First-principles data

Ba2 Hf1 O6 U1 (space group C2/m) by r2SCAN+U (remark: the magnetic order is undecided) => maximum magnetic moment on an individual atom 1.66 Bohr magnetons, saturation magnetisation μ_0M_s 0.00 T, energy of the lowest non-ferromagnetic order relative to the ferromagnetic state 0.0 meV per magnetic atom
Li2 Mn2 O3 Tl13 (space group C2/m) by DFT-r2SCAN => maximum magnetic moment on an individual atom 4.10 Bohr magnetons, saturation magnetisation μ_0M_s 0.00 T, unsigned degree of spin polarisation at EF 0.0 %, energy of the lowest non-ferromagnetic order relative to the ferromagnetic state -23 meV per magnetic atom